hydroxylated monoclinic HfO2(-111), with 2.3 terminal OH and 2.3 bridging OH per nm², C atom (in C13H17Hf; bonded to 3 H and C; one of 2 alike) of the adsorbed product of the step O-H* + Hf(MeCp)2Me(OMe) → O-Hf(MeCp)2Me* + MeOH, coverage 0.76 per nm²; r²SCAN on r²SCAN+rVV10 geometries (remark: the product may have lower forms); C Bader charge (ground state) -0.05 e; Bader charge on C in the core-hole state, including the charge of the hole -1.13 e; adsorbate's uptake of Bader electrons in response to core ionisation (overstates the charge transfer) 0.11; full span of initial-state C 1s XPS shifts within the set of like atoms (highest − lowest) 0.33 eV